{"formula": "a Si dangling bond (backed by three C) with added H near the interface of SiO2 on 4H-SiC(11-20)", "case": "0.8 Å into the 4H-SiC from interface 1", "xc": "hybrid DFT (HSE06)", "remark": "one site in one model; shallow levels aren't counted; a lower structure may be missing", "energetically favoured defect charge q throughout the energy gap of 4H-SiC [e]": 0.00}